triclinic ScNb2N3 (P-1), without spin polarization | r2SCAN meta-GGA | formation energy per atom: -1.49 eV atom⁻¹
Sr2SnC3 (C2/m) | r2SCAN+rVV10 | formation energy per atom: -0.25 eV atom⁻¹
trigonal Bi2O3 (P-3m1) | r2SCAN meta-GGA | formation energy per atom: -1.18 eV atom⁻¹; vs lab value: Bi2O3 (P21/c): formation enthalpy -577 kJ/mol (298 K)
orthorhombic Cr4BO8 (Pnma) | r2SCAN+U | formation energy per atom: -2.36 eV atom⁻¹